First-principles data

1. bare AlN(10-10), surface Al atom (bonded to 3 N, and to C of the adsorbate; level with the adsorbate-free surface's top heavy atom) beside intact adsorbed CF2, coverage 1.08 per nm²: r²SCAN+rVV10 (remark: at best metastable, as a reacted form is lower) shortest Al–N bond length 1.82 Å, longest Al–N bond 1.91 Å, Al–C(ads) bond length 2.14 Å